Computed values

Q: What does DFT (PBEsol) give for rhombohedral Sn4S6SeTe in R3m?
A: The length of lattice vector a is 7.580 Å, the c is 17.81 Å, the theoretical density is 4.911 g/cm^3, the average nearest-neighbor distance ⟨dNN⟩ is 2.614 Å and the average nearest-neighbor distance around Sn (CN = 6) is 2.637 Å.